First-principles data

HISS run on a Si dangling bond (backed by three O) with As in place of the Si near the interface of SiO2 on Si0.75Ge0.25(001) strained to Si, 3.6 Å into the amorphous SiO2 from interface 2 (remark: one site in one model; not checked against measurements) finished: passivation reaction energy (negative if exothermic) exchanging atoms with grey As and Si (Fermi level at mid-gap of Si0.75Ge0.25) = 1.99 eV